[r²SCAN+rVV10] bare Mo(110) surface, reaction WF6 → WF5* + F* (dissociative adsorption), 1.12 nm² supercell (remark: other bonds change too; the saddle covers only a later part of the step): Bader charge of reacting Mo (TS) = 0.20 e, Bader charge of reacting W (TS) = 2.16 e, Bader charge of reacting F (TS) = -0.72 e